(CH₃)₂NNH₂ adsorbed on Mo(110) already carrying 3.6 PF₃ adsorbates per square nanometre, lateral cell area: 1.12 nm² by RPBE//rev-vdW-DF2 (remark: the same calculation in rev-vdW-DF2 missed its lab check on clean surfaces) => energy of adsorption (negative = exothermic) -0.68 eV, adsorption energy difference from the bare surface (positive if weaker) -0.06 eV
adsorbate-free anatase TiO₂(001), etch step *TiCl3 + HCl(g) → *TiCl3-Cl + H (on 1 Cl) (HCl splitting its H-Cl bond; once the site has reacted with 3 HCl), A = 1.28 nm² per surface cell by RPBE//r2SCAN+rVV10 (remark: not checked against measurements; the surface is metastable, as it has a lower form) => E_ads before reaction (negative = bound) 0.15 eV